DFT results

r2SCAN meta-GGA run on Ga5N3Sb2 (R3m) finished: density = 6.169 g/cm³, mean distance to the nearest neighbour = 2.206 Å, lattice constant a = 3.170 Å, lattice constant c = 58.83 Å, mean distance from the Sb site to its 4 nearest neighbours = 3.071 Å
r2SCAN meta-GGA run on pyrite-type GeN2 (Pa-3), -1% biaxial strain in the (001) plane finished: density = 6.609 g/cm³, mean distance to the nearest neighbour = 1.632 Å, shortest distance from N to its first shell of neighbours = 1.453 Å, longest distance from N to its first shell of neighbours = 1.453 Å, strain normal to the (001) plane = 0.489 %
r2SCAN meta-GGA run on Mo2Sn2C (P63/mmc) finished: density = 8.574 g/cm³, mean distance to the nearest neighbour = 2.425 Å, lattice constant a = 3.291 Å, lattice constant c = 18.23 Å, mean distance from the Sn site to its 10 nearest neighbours = 3.106 Å
r2SCAN meta-GGA run on Sn3Sc2Se6 (P-31m) finished: density = 5.019 g/cm³, mean distance to the nearest neighbour = 2.820 Å, lattice constant a = 6.992 Å, lattice constant c = 7.188 Å, mean distance from the Sc site to its 6 nearest neighbours = 2.754 Å
r2SCAN+rVV10 run on SnS2 (P21/c) finished: density = 3.409 g/cm³, mean distance to the nearest neighbour = 2.404 Å, lattice constant a = 7.192 Å, lattice constant b = 17.32 Å, lattice constant c = 11.44 Å, β of the conventional cell = 91.61 °; vs lab value: SnS2 (berndtite, P-3m1): density 4.5 g/cm³ (synthetic)
r2SCAN meta-GGA run on ordered TiFeCoAl0.5Ga0.5 (P-4m2) finished: density = 7.334 g/cm³, mean distance to the nearest neighbour = 2.491 Å, lattice constant a = 4.072 Å, lattice constant c = 5.761 Å, mean distance from the Co site to its 8 nearest neighbours = 2.494 Å
r2SCAN meta-GGA run on PdCaAs (P-6m2) finished: density = 5.776 g/cm³, mean distance to the nearest neighbour = 2.702 Å, lattice constant a = 4.260 Å, lattice constant c = 4.050 Å, mean distance from the Ca site to its 12 nearest neighbours = 3.186 Å
DFT (PBEsol) run on SnTe2 (Pnnm) finished: density = 6.206 g/cm³, mean distance to the nearest neighbour = 2.923 Å, lattice constant a = 5.681 Å, lattice constant b = 8.048 Å, lattice constant c = 4.377 Å, mean distance from the Sn site to its 6 nearest neighbours = 3.100 Å
r2SCAN meta-GGA run on NiPtZr2Si4 (Cmc21), Cmc21 ordering, 50% unlike pairs finished: density = 7.217 g/cm³, mean distance to the nearest neighbour = 2.484 Å, lattice constant a = 6.051 Å, lattice constant b = 13.78 Å, lattice constant c = 6.057 Å
rev-vdW-DF2 run on VTaS2Se2 (R3m) finished: density = 6.462 g/cm³, mean distance to the nearest neighbour = 2.460 Å, lattice constant a = 3.321 Å, lattice constant c = 36.63 Å, mean distance from the V site to its 6 nearest neighbours = 2.443 Å
rVV10 run on Sn2VMo2Se10 (P-3m1) finished: density = 5.975 g/cm³, mean distance to the nearest neighbour = 2.649 Å, lattice constant a = 3.654 Å, lattice constant c = 30.53 Å, mean distance from the Se site to its 3 nearest neighbours = 2.649 Å
r2SCAN meta-GGA run on CoCu11 (C2/m) finished: density = 9.142 g/cm³, mean distance to the nearest neighbour = 2.526 Å, lattice constant a = 8.396 Å, lattice constant b = 7.615 Å, lattice constant c = 4.377 Å, β of the conventional cell = 100.3 °
rev-vdW-DF2 run on SnPbTe2 (P1) finished: density = 7.342 g/cm³, mean distance to the nearest neighbour = 2.993 Å, lattice constant a = 8.111 Å, lattice constant b = 8.117 Å, lattice constant c = 9.043 Å
HSE06 hybrid DFT run on ordered CoAsTe0.75Se0.25 (R3) finished: density = 8.049 g/cm³, mean distance to the nearest neighbour = 2.425 Å, lattice constant a = 8.338 Å, lattice constant c = 10.25 Å, mean distance from the Co site to its 6 nearest neighbours = 2.450 Å
r2SCAN meta-GGA run on InCuAu2 (P4/mmm) finished: density = 13.95 g/cm³, mean distance to the nearest neighbour = 2.851 Å, lattice constant a = 4.205 Å, lattice constant c = 3.852 Å, mean distance from the Au site to its 12 nearest neighbours = 2.892 Å
DFT (PBEsol) run on NpP (Pm-3m) finished: density = 12.20 g/cm³, mean distance to the nearest neighbour = 2.873 Å, lattice constant a = 3.317 Å, mean distance from the P site to its 10 nearest neighbours = 2.961 Å
DFT (PBEsol) run on InFeY3S7 (P63) finished: density = 4.579 g/cm³, mean distance to the nearest neighbour = 2.449 Å, lattice constant a = 9.427 Å, lattice constant c = 6.237 Å, mean distance from the Y site to its 7 nearest neighbours = 2.785 Å
rVV10 run on Ga2Te5 (C2/c) finished: density = 5.568 g/cm³, mean distance to the nearest neighbour = 2.726 Å, lattice constant a = 16.24 Å, lattice constant b = 4.277 Å, lattice constant c = 40.70 Å, β of the conventional cell = 100.2 °; vs lab value: Ga2Te5 (tetragonal, I4/m): density 5.85 g/cm³ (single crystal, directly measured density)
r2SCAN meta-GGA run on Zr3Ta3Ir2 (Pmm2) finished: density = 13.70 g/cm³, mean distance to the nearest neighbour = 2.680 Å, lattice constant a = 5.248 Å, lattice constant b = 5.254 Å, lattice constant c = 5.279 Å, mean distance from the Ta site to its 14 nearest neighbours = 3.053 Å
HSE06 hybrid DFT run on In2YAgI6 (R3) finished: density = 4.535 g/cm³, mean distance to the nearest neighbour = 2.956 Å, lattice constant a = 8.427 Å, lattice constant c = 21.22 Å, mean distance from the Ag site to its 6 nearest neighbours = 3.425 Å
r2SCAN meta-GGA run on SiCoGe (Pnma) finished: density = 6.309 g/cm³, mean distance to the nearest neighbour = 2.306 Å, lattice constant a = 7.052 Å, lattice constant b = 3.771 Å, lattice constant c = 6.321 Å, mean distance from the Si site to its 11 nearest neighbours = 2.774 Å
r2SCAN meta-GGA run on PtLa2O4 (I4/mmm) finished: density = 8.398 g/cm³, mean distance to the nearest neighbour = 2.084 Å, lattice constant a = 3.928 Å, lattice constant c = 13.76 Å, mean distance from the Pt site to its 4 nearest neighbours = 1.964 Å
r2SCAN+D3(BJ) run on Ge5S4Se6 (P3m1) finished: density = 4.960 g/cm³, mean distance to the nearest neighbour = 2.484 Å, lattice constant a = 3.519 Å, lattice constant c = 30.12 Å, mean distance from the Ge site to its 6 nearest neighbours = 2.494 Å
r2SCAN meta-GGA run on HfIn2MgO6 (R-3) finished: density = 7.095 g/cm³, mean distance to the nearest neighbour = 2.088 Å, lattice constant a = 5.420 Å, lattice constant c = 14.59 Å, mean distance from the In site to its 3 nearest neighbours = 2.087 Å
r2SCAN+D3(BJ) run on PdTe2Br6 (P-1) finished: density = 4.664 g/cm³, mean distance to the nearest neighbour = 2.494 Å, lattice constant a = 5.144 Å, lattice constant b = 6.747 Å, lattice constant c = 9.196 Å, mean distance from the Te site to its 3 nearest neighbours = 2.538 Å
r2SCAN meta-GGA run on ordered Ta1.5Nb1.5W (Imm2) finished: density = 14.17 g/cm³, mean distance to the nearest neighbour = 2.794 Å, lattice constant a = 3.251 Å, lattice constant b = 4.651 Å, lattice constant c = 18.43 Å, mean distance from the Nb site to its first shell of neighbours = 2.911 Å
DFT (PBEsol) run on ordered Dy2Sn0.5Si0.5S (I-4m2) finished: density = 7.526 g/cm³, mean distance to the nearest neighbour = 2.779 Å, lattice constant a = 5.768 Å, lattice constant c = 11.42 Å, mean distance from the Dy site to its 6 nearest neighbours = 2.876 Å
DFT (PBEsol) run on PuGe3 (Pm-3m) (remark: not the ground state) finished: density = 10.49 g/cm³, mean distance to the nearest neighbour = 2.957 Å, lattice constant a = 4.181 Å, mean distance from the Ge site to its 12 nearest neighbours = 2.957 Å; vs lab value: density 10.07 g/cm³ (AuCu3 type, X-ray), a = 4.223 Å (cubic)
DFT (PBEsol) run on Mn2Np (Fd-3m) (remark: doubtful: the run may have ended in a false, metastable or unconverged electronic or spin state) finished: density = 14.55 g/cm³, mean distance to the nearest neighbour = 2.549 Å, lattice constant a = 6.817 Å, mean distance from the Mn site to its 6 nearest neighbours = 2.410 Å
r2SCAN meta-GGA run on ordered HgSe0.25S0.75 (Cmmm) finished: density = 9.307 g/cm³, mean distance to the nearest neighbour = 2.776 Å, lattice constant a = 7.901 Å, lattice constant b = 11.17 Å, lattice constant c = 3.952 Å, mean distance from the Hg site to its 6 nearest neighbours = 2.794 Å
r2SCAN meta-GGA run on HfZrB (P21/m), P21/m order with 54% unlike pairs finished: density = 9.374 g/cm³, mean distance to the nearest neighbour = 2.482 Å, lattice constant a = 5.520 Å, lattice constant b = 3.181 Å, lattice constant c = 11.47 Å, β of the conventional cell = 99.16 °
r2SCAN meta-GGA run on Cu3BaSi (P4/nmm) finished: density = 6.233 g/cm³, mean distance to the nearest neighbour = 2.578 Å, lattice constant a = 6.212 Å, lattice constant c = 4.917 Å, mean distance from the Cu site to its first shell of neighbours = 2.410 Å